Computed values

MgZr4O8 (R-3m) by PBEsol -> calculated band gap 0.0 eV
IrNi₃Si₄ (Cc, no. 9) by GFN1-xTB (tight binding) -> bulk modulus 108 GPa
ScRh₃Co₃P₄ (Pm, no. 6) by PBEsol -> formation energy from the elements -0.9 eV atom⁻¹
MgCd₂SSe₂ (Imm2, no. 44) by AM05 -> formation energy from the elements -0.8 eV atom⁻¹
Ga₄Al₂NAs₅ (P3m1, no. 156) by PBE0 -> calculated band gap 0.6 eV
ordered W₀.₅Mo₀.₅Te₂ (P3̄m1, no. 164), [0001] axis strained uniaxially by -2% by HSE06@PBE -> calculated min. direct gap 1.417 eV
RuPdGe (P4/nmm), +1.5% biaxial strain in the (001) plane by PBEsol -> DOS within ~0.2 eV of EF 1.309 states/eV per atom, maximum local spin moment 0.000 μ_B
ordered Ge₀.₂Sn₀.₈C (R3m, no. 160) by PET-MAD-S 1.6 (machine-learned potential) (remark: doubtful: it includes the strain energy of another functional's geometry) -> formation energy from the elements 1.2 eV atom⁻¹
CoPd₂Si₆ (Immm, no. 71), fixed CoNi₂Si₆ cell by PBEsol -> average nearest-neighbour interatomic distance 2.243 Å, average nearest-neighbor distance at the 8-coordinate Pd site 2.361 Å
ordered Sc₀.₅Ga₀.₅N (R3̄m, no. 166) by r2SCAN+rVV10 -> formation energy from the elements -1.3 eV atom⁻¹
Ba₂PbSn₃O₉ (P4/mmm, no. 123), 5 GPa by r2SCAN -> calculated band gap 2.2 eV
WVSe₄ (P6̄m2, no. 187) by PBEsol -> DOS within ~0.2 eV of EF 0.233 states/eV per atom, spin polarisation of the electronic states near the Fermi level -29.40 %, maximum local spin moment 1.096 μ_B